crystal	space group	system	theory	result
Y₂RuZn₃	R3̄m	99Ru Mössbauer parameters	r2SCAN	isomer shift (IS) at the Ru site relative to Ru metal -0.30 mm/s; Ru quadrupole coupling constant 0.11 mm/s; Vzz at the Ru nucleus 1.48 ×10²¹ V/m²; Ru-site field-gradient asymmetry parameter 0.00
ZnMnCr₂F₈	C2/m	-	r²SCAN+U	Vzz at the Zn nucleus -3.97 ×10²¹ V/m²; Zn-site field-gradient asymmetry parameter 0.99; size of the Zn NMR quadrupolar coupling CQ 11.7 MHz; highest nuclear quadrupole resonance frequency of zinc 3.10 MHz; Vzz at the Mn nucleus 4.75 ×10²¹ V/m²; Mn-site field-gradient asymmetry parameter 0.63